Computed values

Within HSE, the complex formed by a Si-site vacancy and Ti replacing Si in 4H-silicon carbide [P6₃mc] (at the h site of Si and the k site of Si, spin moment 3 μB in charge state -1 and 2 μB in charge state -2) (remark: the same atoms are lower as another defect; the spin is unsure; such barriers missed their lab check, and real ones can be far lower) is found to have a classical barrier for electron capture at charge state -1 (configuration-coordinate diagram) of 0.87 eV and a Marcus electron-capture barrier, q = -1 of 0.37 eV.
Within HSE, a N interstitial in sapphire (aluminum oxide) (total magnetization (μB): 0 for q = +3, 1 for q = +2) (remark: the same atoms are lower as another defect; the carrier changes its orbital on the way; such barriers missed their lab check, and real ones can be far lower) is found to have a classical hole capture barrier at charge +2 from the configuration coordinate diagram of 0.21 eV.
S replacing O in ordered Hf₀.₅Zr₀.₅O₂ [Pc] (at an O site coordinated by 2 Hf and 1 Zr (mean distance 2.11 Å), magnetic moment 0 μB in charge state +4 and 1 μB in charge state +3, metastable configuration in charge state +4) was studied in r²SCAN (remark: it has rearranged away from the named sites; one charge is never the lowest (negative U); the host also self-traps holes; such barriers missed their lab check, and real ones can be far lower), where its classical hole capture barrier at charge +3 from the configuration coordinate diagram equals 0.15 eV.
Within DD-r²SCAN, F replacing O in monoclinic zirconium dioxide (O site in a shell of 3 Zr, mean radius 2.09 Å, charge states +1 and 0 with net moments of 0 μB and 1 μB respectively) (remark: from an extrapolated curve; such barriers missed their lab check, and real ones can be far lower) is found to have a classical barrier for electron capture at charge state +1 (configuration-coordinate diagram) of 0.02 eV and a Marcus electron-capture barrier, q = +1 of 0.03 eV.
Within r²SCAN, the complex formed by a Ga-site vacancy and Zn replacing Ga in gallium(III) arsenide (GaAs) (total magnetization (μB): 2 for q = 0, 1 for q = -1) (remark: the same atoms are lower as another defect; it has rearranged away from the named sites; the spin is unsure; one vibration describes it poorly; such barriers missed their lab check, and real ones can be far lower) is found to have a classical barrier for electron capture at charge state 0 (configuration-coordinate diagram) of 0.11 eV.
Within r²SCAN, the complex formed by a Hf-site vacancy and W replacing Hf in m-hafnia (total magnetization (μB): 0 for q = -2, 1 for q = -3) (remark: the host also self-traps holes; such barriers missed their lab check, and real ones can be far lower) is found to have a classical hole capture barrier at charge -3 from the configuration coordinate diagram of 1.82 eV and a ΔE_b for h⁺ capture (Marcus), initial charge state -3 of 1.65 eV.
The complex formed by a H interstitial and N replacing O in monoclinic gallium(III) oxide (on O bonded to 3 Ga at 1.87 Å on average, magnetization 0 μB per cell at charge +2 and 1 μB per cell at charge +1, not the lowest-energy form at charge +1) was studied in r²SCAN (remark: one charge is never the lowest (negative U); the pair isn't bound at some charges; from an extrapolated curve; such barriers missed their lab check, and real ones can be far lower), where its classical barrier for electron capture at charge state +2 (configuration-coordinate diagram) equals 0.08 eV.
Within HISS, the complex formed by a Cr interstitial and a substitutional Ga dopant in silicon (Si) (total magnetization (μB): 4 for q = +1, 5 for q = 0) (remark: the carrier changes its orbital on the way; from an extrapolated curve; such barriers missed their lab check, and real ones can be far lower) is found to have a classical hole capture barrier at charge 0 from the configuration coordinate diagram of 0.35 eV.
Within r²SCAN, Si replacing Y in cubic yttria (Y site in a shell of 6 O, mean radius 2.28 Å, charge states +1 and 0 with net moments of 0 μB and 1 μB respectively) (remark: one charge is never the lowest (negative U); from an extrapolated curve; such barriers missed their lab check, and real ones can be far lower) is found to have a classical barrier for electron capture at charge state +1 (configuration-coordinate diagram) of 0.05 eV and a Marcus electron-capture barrier, q = +1 of 0.05 eV.
The complex formed by Ge replacing Ga and F replacing N in gallium(III) nitride (GaN) (total magnetization (μB): 0 for q = +3, 1 for q = +2) was studied in DD-r²SCAN (remark: one charge is never the lowest (negative U); the pair isn't bound at some charges; one vibration describes it poorly; from an extrapolated curve; such barriers missed their lab check, and real ones can be far lower), where its classical barrier for electron capture at charge state +3 (configuration-coordinate diagram) equals 0.00 eV, its Marcus electron-capture barrier, q = +3 equals 0.02 eV and its ΔE_b for h⁺ capture (Marcus), initial charge state +2 equals 0.00 eV.
Within HSE, Sr replacing La in hexagonal lanthana (total magnetization (μB): 1 for q = 0, 0 for q = -1) (remark: the same atoms are lower as another defect; the host also self-traps holes; from an extrapolated curve; such barriers missed their lab check, and real ones can be far lower) is found to have a classical hole capture barrier at charge -1 from the configuration coordinate diagram of 0.07 eV and a ΔE_b for h⁺ capture (Marcus), initial charge state -1 of 0.07 eV.
Cr replacing Al in aluminum nitride (AlN) (total magnetization (μB): 1 for q = +2, 2 for q = +1) was studied in r²SCAN (remark: such barriers missed their lab check, and real ones can be far lower), where its classical hole capture barrier at charge +1 from the configuration coordinate diagram equals 0.16 eV and its ΔE_b for h⁺ capture (Marcus), initial charge state +1 equals 0.16 eV.
Ag replacing Si in α-quartz silicon dioxide (spin magnetic moments of 1 and 0 μB in charge states -2 and -3, respectively, metastable in charge state -2) was studied in r²SCAN (remark: an unsure charge correction; one vibration describes it poorly; such barriers missed their lab check, and real ones can be far lower), where its classical barrier for electron capture at charge state -2 (configuration-coordinate diagram) equals 0.02 eV and its Marcus electron-capture barrier, q = -2 equals 0.00 eV.